Simulation summary

According to transition-state theory on ωB97M-V//r²SCAN+rVV10, the reaction Ru(tmm)(CO)3 → RuC7H6O3* (in which the surface's Si-N bond parts; Ru(tmm)(CO)3 = tricarbonyl(trimethylenemethane)ruthenium) on amorphous Si3N4 with 4.3 F and 4.3 NH per nm² (1.16 nm² cell, gas at 10 Pa) (remark: r2SCAN+rVV10 missed its lab check on sticking probabilities; its edge-sharing tetrahedra may be unusually reactive; one patch of a glass that a learned potential made; the slab has a lower form; with estimated vibrations) has a log10 of the rate constant of the reaction from the adsorbed state in s⁻¹ (250 °C) of -8.8.
According to transition-state theory on optB88-vdW//r²SCAN+rVV10, the reaction [C4H9S]* + MoCl5 → Cl* + [C4H9S]MoCl4 at a full inhibitor layer of butanethiol (bound by BuSH + OH* → C4H9S* + H2O; 4.1 per nm²), less one molecule per cell, on amorphous MoO3 slab with a surface OH density of 4.1 per nm², modeling the native oxide on molybdenum (surface cell area 1.46 nm², p = 10 Pa) (remark: not checked against measurements; one patch of a glass that a learned potential made; with estimated vibrations) has a log10 of the rate constant of the reaction from the adsorbed state in s⁻¹ (400 °C) of 7.7.
At the transition-state theory on rev-vdW-DF2//r²SCAN+rVV10 level, the reaction [C4H11O3P]* + Ru(dmbd)(CO)3 → [C4H11O3P]Ru(dmbd)(CO)2* + CO (Ru(dmbd)(CO)3 = tricarbonyl(2,3-dimethylbutadiene)ruthenium) at a full inhibitor layer of butylphosphonic acid (bound by BuPO3H2 → PC4H10O3* + ½ H2; 5.7 per nm²) on Ru (0001), bare (surface cell area 1.57 nm², p = 10 Pa) (remark: not checked against measurements; from a constrained structure, not a true saddle; the reference layer relaxed to a lower form; with estimated vibrations) shows a log10 of the rate constant of the reaction from the adsorbed state in s⁻¹ (250 °C) of -57.6.
According to transition-state theory on HSE06-D3(BJ)//r²SCAN+rVV10, the reaction O-H* + MoCl5 → O-MoCl4* + HCl at a full inhibitor layer of methanesulfonic acid (bound by MeSO3H + OH* → CH3SO3* + H2O; 3.4 per nm²), less one molecule per cell, on amorphous SiO2 with 4.1 OH per nm² (1.45 nm² cell, gas at 10 Pa) (remark: not checked against measurements; an unconfirmed saddle; one patch of a glass that a learned potential made; the slab has a lower form; with estimated vibrations) has a log10 of the rate constant of the reaction from the adsorbed state in s⁻¹ (400 °C) of -0.6.
According to transition-state theory on optB88-vdW//r²SCAN+rVV10, the reaction [C4H9S]* + Ru(tmm)(CO)3 → [C4H9S]Ru(tmm)(CO)2* + CO (Ru(tmm)(CO)3 = tricarbonyl(trimethylenemethane)ruthenium) at a full inhibitor layer of butanethiol (bound by BuSH → C4H9S* + ½ H2; 5.9 per nm²) on Mo (110), bare (surface cell area 1.54 nm², p = 10 Pa) (remark: not checked against measurements; from a constrained structure, not a true saddle; other bonds change too; with estimated vibrations) has a log10 of the rate constant of the reaction from the adsorbed state in s⁻¹ (250 °C) of -25.8.
According to transition-state theory on optB88-vdW//r²SCAN+rVV10, the reaction [C2F3O2]* + HfCl4 → Cl* + [C2F3O2]HfCl3* at a full inhibitor layer of CF3COOH (bound by CF3COOH → C2O2F3* + ½ H2; 6.1 per nm²), less one molecule per cell, on Cu (111), bare (surface cell area 1.48 nm², p = 10 Pa) (remark: not checked against measurements; from a constrained structure, not a true saddle; the top may be a constrained point on the way into the layer; with estimated vibrations) has a log10 of the rate constant of the reaction from the adsorbed state in s⁻¹ (250 °C) of 8.3.
According to transition-state theory on ωB97M-V//r²SCAN+rVV10, the reaction O-H* + Hf(NMe2)4 → O-Hf(NMe2)3* + HNMe2 (Hf(NMe2)4 = tetrakis(dimethylamido)hafnium) at a full inhibitor layer of bis(dimethylamino)dimethylsilane (bound by SiMe2(NMe2)2 + H* → SiC4H12N* + C2H7N; 1.7 per nm²), less one molecule per cell, on a-HfO2 (6.7 OH/nm²) (surface cell area 1.19 nm², p = 10 Pa) (remark: not checked against measurements; one patch of a glass that a learned potential made; other bonds change too; with estimated vibrations) has a log10 of the rate constant of the reaction from the adsorbed state in s⁻¹ (250 °C) of 11.5, a log10 of the reverse rate constant in s⁻¹ (250 °C) of 11.5 and a log10 of the reaction probability per collision (250 °C) of 0.0.
According to transition-state theory on rev-vdW-DF2//r²SCAN+rVV10, the reaction HfCp2Me2 → Hf(C5H5)2Me* + Me* (HfCp2Me2 = bis(cyclopentadienyl)dimethylhafnium) on hydroxylated monoclinic ZrO2(-111), with 4.5 bridging OH per nm² (1.33 nm² cell, gas at 10 Pa) (remark: this method missed its lab check on sticking probabilities; a lower path may exist; includes a rearrangement of the surface; with estimated vibrations) has a log10 of the rate constant of the reaction from the adsorbed state in s⁻¹ (250 °C) of 6.4.
At the transition-state theory on rev-vdW-DF2//r²SCAN+rVV10 level, the reaction [C6H5N]H* + HfCl4 → [C6H5N]HfCl3* + HCl at a full inhibitor layer of aniline (bound by aniline + OH* → C6H6N* + H2O; 4.5 per nm²), less one molecule per cell, on a-Al2O3 (7.2 OH/nm²) (surface cell area 1.11 nm², p = 10 Pa) (remark: not checked against measurements; one patch of a glass that a learned potential made; the slab has a lower form; with estimated vibrations) shows a log10 of the rate constant of the reaction from the adsorbed state in s⁻¹ (250 °C) of -2.6.
At the transition-state theory on rev-vdW-DF2//r²SCAN+rVV10 level, the reaction N-H* + SiH3Cl → N-SiH3* + HCl on amorphous Si2N2O surface terminated with 1.7 NH2, 3.4 OH and 3.4 NH groups per nm² (surface cell area 1.18 nm², p = 10 Pa) (remark: this method missed its lab check on sticking probabilities; its edge-sharing tetrahedra may be unusually reactive; one patch of a glass that a learned potential made; the saddle may be that of another motion; the slab has a lower form) shows a log10 of the rate constant of the reaction from the adsorbed state in s⁻¹ (250 °C) of 5.2.
According to transition-state theory on rev-vdW-DF2//r²SCAN+rVV10, the reaction hexyne → C6H10* (in which its C bonds to the surface's N; hexyne = 3-hexyne) on clean (100) surface of TiN (surface cell area 1.16 nm², p = 10 Pa) (remark: this method missed its lab check on sticking probabilities; with estimated vibrations) has a log10 of the rate constant of the reaction from the adsorbed state in s⁻¹ (250 °C) of 4.9.
At the transition-state theory on optB88-vdW//r²SCAN+rVV10 level, the reaction HfCl4 → HfCl3* + Cl* at a full inhibitor layer of acetylacetone (enol) (bound by Hacac + OH* → C5H7O2* + H2O; 2.8 per nm²) on Cu native-oxide surrogate, Cu2O(100) with 5.6 bridging OH per square nanometer (surface cell area 1.43 nm², p = 10 Pa) (remark: not checked against measurements; from a constrained structure, not a true saddle; the top may be a constrained point on the way into the layer; with estimated vibrations) shows a log10 of the rate constant of the reaction from the adsorbed state in s⁻¹ (250 °C) of 7.7.
According to transition-state theory on rev-vdW-DF2//r²SCAN+rVV10, the reaction [C5H13O2Si]* + Ru(tmm)(CO)3 → [C5H13O2Si]Ru(tmm)(CO)2* + CO (Ru(tmm)(CO)3 = tricarbonyl(trimethylenemethane)ruthenium) at a full inhibitor layer of trimethoxy(propyl)silane (bound by Si(nPr)(OMe)3 + H* → SiC5H13O2* + CH4O; 2.0 per nm²), less one molecule per cell, on amorphous WO3 with 4.1 OH per nm² (a model of tungsten's native oxide) (1.46 nm² cell, gas at 10 Pa) (remark: not checked against measurements; an unconfirmed saddle; one patch of a glass that a learned potential made; with estimated vibrations) has a log10 of the rate constant of the reaction from the adsorbed state in s⁻¹ (250 °C) of -6.1.
At the transition-state theory on ωB97M-V//r²SCAN+rVV10 level, the reaction Ge-H* + PH3 → Ge-PH2* + H2 on dimerized Ge(100)-(2×1) surface saturated with one H atom per dimer atom (surface cell area 1.28 nm², p = 10 Pa) (remark: r2SCAN+rVV10 missed its lab check on sticking probabilities; with estimated vibrations) shows a log10 of the rate constant of the reaction from the adsorbed state in s⁻¹ (250 °C) of -12.5.
At the transition-state theory on optB88-vdW//r²SCAN+rVV10 level, the reaction [I]* + HfCp(NMe2)3 → NMe2* + [I]Hf(C5H5)(NMe2)2 (HfCp(NMe2)3 = (cyclopentadienyl)tris(dimethylamido)hafnium) at a full inhibitor layer of iodoethane (bound by EtI → C2H4* + I* + ½ H2; 2.7 per nm²) on W (110), bare (surface cell area 1.48 nm², p = 10 Pa) (remark: not checked against measurements; with estimated vibrations) shows a log10 of the rate constant of the reaction from the adsorbed state in s⁻¹ (250 °C) of -8.4.
At the transition-state theory on HSE06-D3(BJ)//r²SCAN+rVV10 level, the reaction Hf(MeCp)2Me2 → Hf(MeCp)2Me* + Me* (opening one of the surface's Si-Si bonds; Hf(MeCp)2Me2 = dimethylbis(methylcyclopentadienyl)hafnium) on Si(100)-(2×1), with one H on each dimer atom (1.18 nm² cell, gas at 10 Pa) (remark: r2SCAN+rVV10 missed its lab check on sticking probabilities; a lower path may exist; a structure isn't fully relaxed; crowded by its periodic images; with estimated vibrations) shows a log10 of the rate constant of the reaction from the adsorbed state in s⁻¹ (250 °C) of -5.7.
According to transition-state theory on optB88-vdW//r²SCAN+rVV10, the reaction [C4H9S]* + Hf(NMe2)4 → NMe2* + [C4H9S]Hf(NMe2)3 (Hf(NMe2)4 = tetrakis(dimethylamido)hafnium) at a full inhibitor layer of butanethiol (bound by BuSH → C4H9S* + H*; 5.1 per nm²) on pristine C54-TiSi2(001) (surface cell area 1.57 nm², p = 10 Pa) (remark: not checked against measurements; from a constrained structure, not a true saddle; the slab has a lower form; with estimated vibrations) has a log10 of the rate constant of the reaction from the adsorbed state in s⁻¹ (250 °C) of -35.5.
According to transition-state theory on ωB97M-V//r²SCAN+rVV10, the reaction MoO2Cl* + H2 → MoHOCl(OH)* on a-TiO2 (4.1 OH/nm²) bearing O-MoO2Cl* from O-H* + MoO2Cl2 → O-MoO2Cl* + HCl (surface cell area 1.46 nm², p = 10 Pa) (remark: not checked against measurements; one patch of a glass that a learned potential made; the precursor's own reaction is doubtful; with estimated vibrations) has a log10 of the rate constant of the reaction from the adsorbed state in s⁻¹ (250 °C) of -7.4.
According to transition-state theory on optB88-vdW//r²SCAN+rVV10, the reaction HfCl4 → HfCl3* + Cl* at a full inhibitor layer of aniline (bound by aniline + OH* → C6H6N* + H2O; 3.8 per nm²) on disordered RuO2 on Ru(0001) with an OH density of 3.8 nm⁻² (ruthenium native-oxide model) (surface cell area 1.57 nm², p = 10 Pa) (remark: not checked against measurements; from a constrained structure, not a true saddle; its electronic state is in doubt; one patch of a glass that a learned potential made; the top may be a constrained point on the way into the layer; with estimated vibrations) has a log10 of the rate constant of the reaction from the adsorbed state in s⁻¹ (250 °C) of -0.2.